At the DFT (PBEsol) level, a neutral Mo vacancy (next to 6 N) in Mo2Nb2CN3 (space group P3m1) (simulation box of 32 atoms) shows a density of states within about 0.4 eV of the Fermi level of 0.363 states/eV per atom.
According to r2SCAN meta-GGA, W replacing vanadium in tetragonal rutile vanadium dioxide (25% W doping) has a density of states within about 0.4 eV of the Fermi level of 0.631 states/eV per atom.
At the DFT (PBE) level, Ga replacing Si (next to 4 C) in Si2CGe (space group P3m1) (25% Ga doping) shows a density of states within about 0.4 eV of the Fermi level of 0.139 states/eV per atom.
At the DFT (PBEsol) level, Sb replacing Si in trinickel silicide (Ni3Si) (space group P4/mmm) (+2% equibiaxial strain parallel to (001), Sb doping level 12.5%) (remark: doubtful: the average over energy may be far from the value at the Fermi level itself, and can even change the other way) shows a density of states within about 0.4 eV of the Fermi level of 0.527 states/eV per atom.
According to PBE+D3(BJ), a neutral Se antisite on the W site in WTaSSe3 (space group P3m1) (simulation box of 24 atoms) has a density of states within about 0.4 eV of the Fermi level of 0.500 states/eV per atom.
According to GFN1-xTB (tight binding), NbWSSe3 (space group P3m1) (remark: doubtful: it relaxed to a cell whose proportions differ from the given one's by over 8%) has a density of states within about 0.4 eV of the Fermi level of 0.557 states/eV per atom.
According to revPBE, Nb3WO8 (space group C222) has a density of states within about 0.4 eV of the Fermi level of 0.236 states/eV per atom.
At the DFT-LDA level, Mn4NbTi (space group P63mc) shows a density of states within about 0.4 eV of the Fermi level of 1.380 states/eV per atom.
At the r2SCAN meta-GGA level, In replacing Sn (site 1 of 3) in Bi2Sn6AuNi (space group C2) (16.7% In doping) shows a density of states within about 0.4 eV of the Fermi level of 0.435 states/eV per atom.
At the DFT (PBEsol) level, a neutral N vacancy in ZrHfCN (space group P4/mmm) (simulation box of 32 atoms) shows a density of states within about 0.4 eV of the Fermi level of 0.238 states/eV per atom.
At the DFT (PBEsol) level, a neutral interstitial H atom in NiRhAs (space group P4/nmm) (simulation box of 24 atoms) shows a density of states within about 0.4 eV of the Fermi level of 0.265 states/eV per atom.
At the DFT (PBE) level, Sc replacing Hf in C15 W2Hf (space group Fd-3m) (1/8 substitution) shows a density of states within about 0.4 eV of the Fermi level of 0.505 states/eV per atom.